Simulation summary

1. Al2O3 on Al0.25Ga0.75N(0001), O atom (bonded to 3 Al at 1.74 to 1.90 Å; 2.2 Å from the defect's centre; 3.0 Å into the amorphous Al2O3 from the interface at the Ga face (0001) of Al0.25Ga0.75N) at an O vacancy (charge 0; 3.6 Å into the amorphous Al2O3 from the interface at the Ga face (0001) of Al0.25Ga0.75N) in a stack: r2SCAN ΔSCF on HSE06 geometries (remark: atoms' shifts narrowly missed their lab check; one small model of the interface; the glass has partly ordered) O 1s XPS peak shift toward higher binding energy from the average position inside the amorphous Al2O3 before the defect is introduced -0.50 eV
2. 2×1-reconstructed Si0.5Ge0.5(100) surface, one Cl per dimer atom, etch step (*Ge)(*Si)GeCl2 + Cl(g) → (*Ge)GeCl3 + *Si• (Cl• breaking the Ge-Si back bond, from the Ge side; once the site has reacted with 1 Cl2), at a site where one Ge atom starts bonded to Cl at 2.18, Cl at 2.27, Si at 2.44, Ge at 2.53 Å, 1.22 nm² cell: RPBE//r2SCAN+rVV10 (remark: r2SCAN+rVV10 missed its lab check on barriers; includes the strain of a crowded layer; one random arrangement of the alloy; semilocal DFT tends to lower or remove radicals' barriers; the path was followed in a higher electronic state; the saddle may be that of another motion) energy barrier from the adsorbed state 0.58 eV, transition-state energy relative to the final state, ETS − EFS 1.90 eV
3. cluster of 2 Ta atoms on a single layer of 1T-SnS2, most stable structure found, including reactions with the surface: PBEsol (remark: the same calculation in r2SCAN+rVV10 missed its lab check; it reacts with the surface, and a lower structure may well be missing) cluster binding energy per atom vs. separated adatoms on the surface (positive = bound) 0.70 eV, energy per atom relative to the bulk metal 0.33 eV, binding energy per atom relative to free atoms (positive = bound) 8.61 eV
4. interstitial O in amorphous Ga-Zn oxide (Ga:Zn = 1:5), at a site where it rests at charge 0 as a peroxide ion, with O bonded to Zn at 2.02 Å, Zn at 2.03 Å, Zn at 2.10 Å, and O bonded to Zn at 1.96 Å, Zn at 2.16 Å: HSE06 (remark: a learned potential made the glass; not checked against measurements, and a related check on crystals missed; a single hole may be bound too weakly; one site in one model; a lower form exists; includes a lasting rearrangement of the glass) correlation energy U including structural relaxation -0.81 eV
5. amorphous GaZnO_x (Ga/Zn = 2/1), O atom (bonded to 3 Ga; 2.61 Å from the defect) at interstitial H (charge -1; as a hydroxyl; nearest metals Ga at 2.4 Å, Zn at 2.7 Å, Ga at 2.7 Å, Ga at 3.0 Å and Zn at 3.1 Å): HSE06 on r2SCAN geometries (remark: such values missed their lab check; a learned potential made the glass; metals trap two of the electrons) ¹⁷O quadrupolar coupling constant C_Q 5.76 MHz
6. one Se atom on free-standing graphene with a four-atom hole (one C and its three neighbours), activated complex for permeation: r2SCAN+rVV10 (remark: bonds of the sheet break open) vertical distance from the central plane of the sheet 0.00 Å, q_Bader(Se) 0.67 e, m_Se within the PAW augmentation sphere 0.00 μB, minimum interatomic distance d_min between guest selenium and the sheet's carbon 1.79 Å, largest shift in position of a sheet atom 0.49 Å, sheet distortion energy ΔE_dist 2.02 eV
7. thermal ALD of Ir on Ir(211) from Ir(CH2CHCHCH2)Cp, then NH3, doses: 10 Pa for 2 s then 100 Pa for 10 s, with 5 s purges: a mean-field microkinetic model on rev-vdW-DF2 (worse than guessing on published processes) (remark: this model missed its lab check; every site acts as a step edge in the model; the precursor already loosens a ligand as it lands; the model has no sink for the precursor's carbon, so any that stays limits growth; no growth of Ir, with solid C favoured; that may be false, as this functional puts deposition too far uphill) net Ir atom uptake per ALD cycle at 100 °C 0.015 atoms/nm²
8. 4H-silicon carbide, Cl interstitial, 4H polytype, charge state +1: HSE06 d(Cl–C) to the closest C atom 1.66 Å, Cl–C stretching force constant for the nearest C atom 26.0 eV/Å², d(Cl–Si) to the closest Si atom 2.02 Å, Cl–Si stretching force constant for the nearest Si atom 16.5 eV/Å², separation of chlorine from its 2nd nearest neighbouring carbon atom 2.22 Å, Cl–C stretching force constant for the 2nd nearest C atom 7.5 eV/Å²